Q: What does r2SCAN + Landauer transport give for Ru at the grain boundary of a Σ3 (112)[1-10] symmetric tilt bicrystal of fcc Ir (substituting for Ir, 5.52 solute atoms per nm²) (remark: this method missed its lab check on pure metals' clean boundaries; the solute hardly binds there; the solute's site lies off the boundary plane; may not be converged)?
A: The excess specific resistance relative to the clean boundary is 0.049 fΩ m², the resistance-area product is 0.623 fΩ m², the R̄ is 55.5 % and the Landauer conductance per unit cross-sectional area is 0.8901 ×10¹⁵ S/m².

Q: What does PBEsol + Landauer transport give for Cu at the Σ19 (331)[1-10] symmetric tilt grain boundary in fcc Al (interstitial, 5.75 solute atoms per nm²) (remark: the same calculation in r2SCAN missed its lab check on pure metals' clean boundaries; may not be converged)?
A: The excess specific resistance relative to the clean boundary is 0.083 fΩ m², the resistance-area product is 0.421 fΩ m², the R̄ is 38.0 % and the Landauer conductance per unit cross-sectional area is 0.9026 ×10¹⁵ S/m².

Task: estimate the PBEsol + spin-orbit coupling + Landauer transport result for O solute at the Σ5 (310)[001] STGB in bcc W (interstitial, 6.3 solute atoms per nm²) (remark: the same calculation in r2SCAN missed its lab check on pure metals' clean boundaries; the solute changed the boundary's structure; may not be converged).
Answer: excess specific resistance relative to the clean boundary 0.89 fΩ m², resistance-area product 2.13 fΩ m², R̄ 63.2 % and Landauer conductance per unit cross-sectional area 0.2969 ×10¹⁵ S/m²

Q: What does LDA + Landauer transport give for Mn at the Σ3 (110) twist grain boundary in bcc Mo (substituting for Mo, 2.37 solute atoms per nm²) (remark: the same calculation in r2SCAN missed its lab check on pure metals' clean boundaries; the functionals differ widely on the added resistance; what a magnetic solute adds depends strongly on the functional; the functionals differ on the solute's moment; may not be converged)?
A: The excess specific resistance relative to the clean boundary is 0.067 fΩ m², the resistance-area product is 0.794 fΩ m², the R̄ is 49.1 % and the Landauer conductance per unit cross-sectional area is 0.6176 ×10¹⁵ S/m².

Q: What does LAK + Landauer transport give for W at the Σ11 (332)[1-10] symmetric tilt grain boundary in fcc Cu (substituting for Cu, 3.34 solute atoms per nm²) (remark: the same calculation in r2SCAN missed its lab check on pure metals' clean boundaries; may not be converged)?
A: The excess specific resistance relative to the clean boundary is 0.392 fΩ m², the resistance-area product is 0.579 fΩ m², the R̄ is 39.4 % and the Landauer conductance per unit cross-sectional area is 0.6799 ×10¹⁵ S/m².

Task: estimate the LAK + Landauer transport result for a symmetric Σ7 (321)[-111] tilt grain boundary in RuAl (CsCl structure) decorated with W on Ru sites (1.0 solute atoms per nm²) (remark: the same calculation in r2SCAN missed its lab check on pure metals' clean boundaries; may not be converged).
Answer: excess specific resistance relative to the clean boundary -0.030 fΩ m², resistance-area product 1.15 fΩ m², R̄ 61.1 % and Landauer conductance per unit cross-sectional area 0.5304 ×10¹⁵ S/m²

Task: estimate the r2SCAN + Landauer transport result for the S-decorated (11-23)[1-100] symmetric tilt grain boundary in hcp Ru (substituting for Ru, 3.63 solute atoms per nm²) (remark: this method missed its lab check on pure metals' clean boundaries; the solute changed the boundary's structure; may not be converged).
Answer: excess specific resistance relative to the clean boundary 0.228 fΩ m², resistance-area product 0.878 fΩ m², R̄ 60.4 % and Landauer conductance per unit cross-sectional area 0.6888 ×10¹⁵ S/m²

Task: estimate the LAK + Landauer transport result for Co replacing Ti at the (131) twin boundary of C54-type TiSi2 (1.37 solute atoms per nm², with a the shortest axis and c the longest) (remark: the same calculation in r2SCAN missed its lab check on pure metals' clean boundaries; may not be converged).
Answer: excess specific resistance relative to the clean boundary 0.070 fΩ m², resistance-area product 1.98 fΩ m², R̄ 55.4 % and Landauer conductance per unit cross-sectional area 0.2799 ×10¹⁵ S/m²

Task: estimate the LAK + Landauer transport result for Zn at the Σ7 (321) symmetric tilt boundary with a [-111] tilt axis in fcc rhodium (substituting for Rh, 1.23 solute atoms per nm²) (remark: the same calculation in r2SCAN missed its lab check on pure metals' clean boundaries; may not be converged).
Answer: excess specific resistance relative to the clean boundary -0.010 fΩ m², resistance-area product 0.484 fΩ m², R̄ 53.0 % and Landauer conductance per unit cross-sectional area 1.094 ×10¹⁵ S/m²